DFT results

At the DFT (r2SCAN) level, CaSiTeO6 (11-24) (P-31c) shows a surface formation energy of 1.1 J m-2.